DFT results

r²SCAN predicts that orthorhombic Pt₂Ga [#51] (structure optimized with r2SCAN, axes chosen so that a > c > b) has a mean Fermi velocity vF of 4.03 ×10⁵ m/s.
PBE0-D3(BJ)//ωB97X-D3(BJ) predicts that the gas-phase ion-pair formation e⁻ + SiMe(NH2)2 → SiMe(NH2)⁺ + NH2⁻ + e⁻ (remark: not checked against measurements) has a thermodynamic threshold energy at 0 K of 10.09 eV.
r²SCAN predicts that an In atom (bonded to 6 O; 2.79 Å from the defect) at interstitial H (charge +1; as a hydroxyl; nearest metals In at 2.6 Å, In at 2.7 Å, In at 2.8 Å, Ga at 2.9 Å and In at 3.5 Å) in amorphous In-Ga-O with In:Ga = 3:1 (remark: not checked against measurements; a learned potential made the glass; without the cell's charged background, about 0.2 eV higher per unit of positive charge; with the core hole its sign may differ) has an initial-state In 1s core-level binding energy shift relative to the In average in the defect-free film of -0.39 eV and an initial-state ΔBE(In 1s) vs. the same atom without the defect of 0.14 eV.
r2SCAN with half a core hole predicts that an O atom (neighbours Zn at 1.94 Å (which has 5 O), Ga at 1.95 Å (5 O), Ga at 2.02 Å (5 O), Zn at 2.08 Å (5 O)) in InGaZnO₄ in the amorphous state (quenched, defect-free, sample ID 6, 1 eV broadening applied, energy calibrant: measured ZnO peak) (remark: such values missed their lab check; a learned potential made the glass) has an O K-edge absorption onset at a cross section of 0.25 Mb of 532.63 eV, a centroid energy of the O K-edge absorption spectrum between 528 and 548 eV of 539.51 eV, an energy of the 1st of 2 peaks in the oxygen K-edge X-ray absorption spectrum of 535.1 eV and an absorption peak position E_peak at the O K edge (peak 2 of 2) of 541.3 eV.
DD-PBE0 on r2SCAN+rVV10 geometries gives rock-salt MgO with 2 Be for Mg in 16 formula units (one quasi-random cell, (001) film at -1% biaxial strain, space group P1) (remark: not checked against measurements) a calculated energy band gap of 7.99 eV.
LAK on r2SCAN geometries gives an O atom (bonded to 2 In and 2 Ga; 3.20 Å from the defect) at an O vacancy holding one H (charge -1; as H on metal; the missing O was bonded to 1 In, 1 Ga and 1 Zn; nearest metals In at 2.0 Å, Zn at 2.1 Å, Ga at 2.6 Å, Ga at 3.2 Å and Zn at 3.5 Å) in In-Ga-Zn oxide (amorphous, 1:2:1 metal atomic ratio) (remark: such values missed their lab check; a learned potential made the glass; metals trap two of the electrons, and in HSE06 such forms are almost never as stable as charge +1; includes a lasting rearrangement of the glass) a ¹⁷O C_Q of 2.64 MHz.
PBE0-D3(BJ)//ωB97X-D3(BJ) gives the gas-phase ion-pair formation e⁻ + TaCl5(PH3) → TaCl4(PH3)⁺ + Cl⁻ + e⁻ (remark: not checked against measurements) a thermodynamic threshold energy at 0 K of 6.91 eV.
LAK on r2SCAN geometries predicts that InGaZnO4 (R3m) with W on 25% of the Zn sites (3.1×10²¹ cm⁻³) (crystal with Ga and Zn in separate layers, periodic array of neutral dopants, at the undoped r2SCAN lattice, site symmetry m, no spin-orbit coupling) (remark: not checked against measurements; another form is close in energy, and other methods may prefer it; its carriers are neither clearly free nor bound; the valence band edge is ill-defined) has a mean energy of the lowest majority-spin W d level in the conduction band (above the valence band edge) of 2.44 eV, a bottom of the lowest majority-spin W d level in the conduction band (above the valence band edge) of 1.95 eV, a top of the lowest majority-spin W d level in the conduction band (above the valence band edge) of 3.72 eV, an electron occupancy of the lowest spin-up (majority) W d level in the conduction band of 100 % and a share on W of the lowest majority-spin W d level in the conduction band of 67 %.
GGA-PBEsol gives the step along [1-11] on the (110) surface of Ta [Im-3m] (unreconstructed, one layer high, from the vicinal (5 4 -1) surface with terraces 12.1 Å wide, for the Ta atom with 12 neighbours within 3.41 Å) a z − z_bulk (z along the outward normal of the vicinal surface) of 0.05 Å, a mean bond strain with respect to the bulk crystal of -0.2 % and a centre of the occupied d band (εd − EF) of -1.66 eV.
r2SCAN+rVV10 predicts that a C atom (in a molecule with no bond to the surface; bonded to 2 H, C and Si) of intact adsorbed Si(nPr)(OMe)3 on non-crystalline SiO₂ carrying 4.1 OH per nm² of surface (surface coverage 0.69 nm⁻²) (remark: one small patch, and a learned potential made the glass; the surface is metastable, as it has a lower form) has a smallest bonded C–H distance of 1.09 Å, a maximum bond distance r_max(C–H) of 1.10 Å, a C–C bond length of 1.53 Å, a d(C–Si) of 1.84 Å and a vertical distance above the highest heavy atom of the adsorbate-free surface of -0.8 Å.
rev-vdW-DF2 gives single Pd adatom on a freestanding 1T-SnS₂ monolayer (remark: not checked against measurements) a binding energy of the free neutral atom to the sheet (positive if bound) of 3.45 eV.
optB86b-vdW gives a parallel bilayer of GaSe-type AlTe on InSe sliding from AbbA BccB to AbbA CaaC stacking (sites labeled bottom to top, uppercase for anions and lowercase for cations, strained to the same lattice parameter) (remark: not checked against measurements; sensitive to the choice of valence shells) an interlayer binding energy (in AbbA BccB stacking) of 18.84 meV/Å², a sliding barrier (out of AbbA BccB stacking) of 19.84 meV per unit cell, a sliding barrier per area (out of AbbA BccB stacking) of 1.395 meV/Å², a sliding barrier (out of AbbA CaaC stacking) of 18.71 meV per unit cell and a peak interlayer shear stress (out of AbbA BccB stacking) of 295 MPa.
optB88-vdW//r2SCAN+rVV10 predicts that the reaction [C2H5S]* + Hf(NMe2)4 → NMe2* + [C2H5S]Hf(NMe2)3 (Hf(NMe2)4 = tetrakis(dimethylamido)hafnium) at a full inhibitor layer of ethanethiol (bound by EtSH → C2H5S* + ½ H2; 6.1 per nm²), less one molecule per cell, on bare W(110) (1.48 nm² cell) (remark: not checked against measurements; from a constrained structure, not a true saddle) has a saddle-point energy relative to the isolated reactants of 1.09 eV and an activation barrier relative to the adsorbed state of 1.81 eV.
RPBE + dilute-defect thermodynamics gives RuSi [Pm-3m] (0.2 at.% excess Si) (remark: the same calculation in r2SCAN missed its lab check on diffusion in compounds; may depend on the cell's size) an apparent diffusion activation energy at 300 °C, Si antisite–vacancy complex mechanism, formation plus migration of 3.45 eV.
rev-vdW-DF2//PBE0-D3(BJ) gives the gas-phase reaction CH2NH → CHNH + H (remark: not checked against measurements) an enthalpy change for the reaction at 298 K of 390.7 kJ/mol.
LAK on r2SCAN geometries gives a Zn atom (bonded to 4 O; 2.65 Å from the defect) at interstitial H (charge -1; as a hydroxyl; nearest metals Zn at 2.5 Å, Ga at 2.6 Å, Zn at 2.6 Å, Zn at 2.6 Å and In at 2.7 Å) in In-Ga-Zn oxide (amorphous, 3:1:2 metal atomic ratio) (remark: such values missed their lab check; a learned potential made the glass; it may ionize in a larger cell; metals trap two of the electrons, and in HSE06 such forms are almost never as stable as charge +1; includes a lasting rearrangement of the glass) a ⁶⁷Zn NMR quadrupolar coupling parameter C_Q of 14.6 MHz.
r²SCAN gives a free-standing [100] nanowire (d = 0.87 nm) of cubic silver [#225] (14 atoms per unit cell) a broken-bond fraction of the ideal bulk-truncated structure (bulk bonds ≤ 3.48 Å) of 33 % and a proportion of under-coordinated atoms in the unrelaxed, as-cut geometry of 86 %.
RPBE on rescaled r2SCAN geometries predicts that a freestanding 2.22-nm-thick (111)-oriented thin film of cubic iridium [#225] (number of atomic layers N = 10) has a DOS at EF of 1.18 states/(eV atom).
transition-state theory on rev-vdW-DF2//r2SCAN+rVV10 gives the reaction Ru(EtCp)2 → Ru(EtCp)* + EtCp* (Ru(EtCp)2 = bis(ethylcyclopentadienyl)ruthenium) at a full inhibitor layer of (dimethylamino)trimethylsilane (bound by SiMe3(NMe2) → SiC5H14N* + ½ H2; 2.0 per nm²), less one molecule per cell, on bare Co(0001) (1.47 nm² cell, gas at 10 Pa) (remark: not checked against measurements; from a constrained structure, not a true saddle; the product can fall back, so it assumes a further step that takes 1 s; with estimated vibrations) a log10 of the net rate per site in s⁻¹ at 150 °C, for this reaction in the absence of competing ones of -0.1, a log10 of the net rate per site in s⁻¹ at 250 °C, for this reaction in the absence of competing ones of -0.3 and a log10 of the net rate per site in s⁻¹ at 350 °C, for this reaction in the absence of competing ones of -0.8.
HSE gives hydrogen at an interstitial site near the interface of nitrided SiO₂ with the polar basal faces of 4H-SiC (3.5 Å into the amorphous SiO2 from interface 1, the Si face, (0001), of 4H-SiC against nitrided SiO2, bonded to 1 C at charge +1, bonded to 1 Si at charge -1, Fermi level at the VBM of 4H-SiC, against H2 molecules) (remark: one site in one model; its depth differs with its charge; not checked against measurements) an E^f (q = +1) of -2.17 eV and an E^f (q = -1) of 3.58 eV.
r²SCAN predicts that C14 Laves phase ScRe₂ (crystal structure from r2SCAN) has a mean Fermi velocity vF of 4.61 ×10⁵ m/s.
LC-ωPBE-D3(BJ)/SMD//B3LYP-D4 with no outer waters and a literature proton hydration energy gives H⁺ release from [Ba(H₂O)₉]²⁺ yielding [Ba(OH)(H₂O)₇]⁺ + H₂O in water (remark: the same calculation in ωB97M-V/SMD missed its lab check; the method's mean absolute error on like measurements is 4.1 log units) a pKa (25 °C) of 16.8.
scalar-relativistic MP2 predicts that the iron–tantalum neutral-atom pair in isolation (ΔE = E_pair − ΣE_atom, lowest electronic state identified) (remark: not checked against measurements; lacks spin-orbit coupling, which matters here; less sure, as one determinant describes the pair poorly; far from CCSD(T), as second order isn't enough) has a pair potential V(r) at r = 1.6 Å of -4.948 eV and a pair potential V(r) at r = 1.8 Å of -4.525 eV.
r2SCAN+rVV10 predicts that a free-standing (110) film of 8 cation layers cut from tetragonal (P42/nmc) Hf0.5Zr0.5O2 (indexed on a 3.6 × 3.6 × 5.2 Å cell, Hf and Zr in alternate planes, with 2 H2O taken up on each face per 26 Å² cell) (remark: not checked against measurements; it may have no barrier to the lower form; sensitive to the arrangement of H; only metastable; the k-mesh can miss a band edge) has a χ (bulk CBM, two-surface average) of 1.22 eV.
DD-PBE0 on HSE06 geometries gives Zn on Si's site next to interstitial Cu in diamond cubic Si [Fd-3m] (charge +1, spin 1, about C3v symmetry, nucleus: Cu with 1 Zn at 2.34 Å and 6 Si at 2.55 to 2.58 Å, part of the defect, 2.58 Å from the atom with the most spin) (remark: not checked against measurements; the ground state is unsure; probably depends on the cell's size) a ⁶³Cu quadrupole coupling constant CQ of -0.20 MHz.
r2SCAN+rVV10//rev-vdW-DF2 predicts that the CH₂C(C)C(CH₃)CO + O → CHC(C)C(CH₃)CO + OH reaction with all species adsorbed on Ru(10-15) (remark: the same calculation in rev-vdW-DF2 missed its lab check; the barrier may be far too high, as the path may not begin at the reactant's lowest pose) has an activation energy relative to the separately adsorbed reactants of 2.54 eV.
r²SCAN gives cleavage fracture on (111) planes in cubic ceria [#225] (CaF2 prototype, two O-terminated surfaces, initial interplanar distance 1.57 Å at the cleavage plane) (remark: on a k-mesh that may miss the band edges) a calculated band gap at a rigid opening of 0.15 Å of 2.16 eV, a calculated band gap at a rigid opening of 0.3 Å of 2.12 eV, a calculated band gap at a rigid opening of 0.41 Å of 2.08 eV, a calculated band gap at a rigid opening of 0.45 Å of 2.07 eV, a calculated band gap at a rigid opening of 0.6 Å of 2.04 eV and a calculated band gap at a rigid opening of 0.8 Å of 2.02 eV.
ωB97X-D3(BJ) predicts that gaseous Nb(vinyl)F4 (name: tetrafluoro(vinyl)niobium) has a center–ligand internuclear distance R(Nb–C) of 2.111 Å, a shortest distance from the central niobium atom to a ligand fluorine atom of 1.845 Å, a longest center-to-ligand Nb–F distance of 1.873 Å, a smallest C–Nb–F bond angle of 85 deg, a ∠(C–Nb–F)_max of 117 deg and a smallest angle subtended at niobium by two bonded fluorine atoms of 92 deg.
r2SCAN+rVV10//rev-vdW-DF2 predicts that dissociation of adsorbed SiBrCH₃ into SiCH₃* and Br* on Si-terminated C54 TiSi₂(111) (remark: the same calculation in rev-vdW-DF2 missed its lab check) has a forward barrier Ea,fwd, referenced to the adsorbed reactant of 0.41 eV.
r2SCAN-D4//ωB97X-D3(BJ) predicts that the gas-phase dissociative electron attachment e⁻ + MoO2Cl(NEtMe) → MoOCl(NEtMe)⁻ + O (remark: not checked against measurements) has a thermodynamic threshold energy at 0 K of 5.66 eV.
ωB97M-V//r2SCAN+rVV10 predicts that the etch step *Ga + *OH + HF(g) + H2O(g) → *Ga-F + H2O(g) + H2O(g) (HF turning OH into H2O, with H2O as the proton's relay) on GaAs(110), with one OH on each top Ga and one H on each top As (1.35 nm² supercell) (remark: not checked against measurements; the surface is metastable, as it has a lower form) has an Ea from the adsorbed state of 0.16 eV, a ΔETS (relative to the separated reactants) of -1.07 eV and a reverse barrier from the adsorbed products of 0.41 eV.
r2SCAN+rVV10 gives an adsorbed gold atom on a freestanding β-Sb monolayer (remark: such values missed their lab check) a (+/0) donor level above the valence band of 0.08 eV, a (+/0) donor level below the conduction band of 1.42 eV, a vacuum-referenced (+1/0) charge transition level of -4.99 eV, a (0/−) acceptor level above the valence band of 0.98 eV, a (0/−) acceptor level below the conduction band of 0.53 eV and a vacuum-referenced (0/-1) charge transition level of -4.09 eV.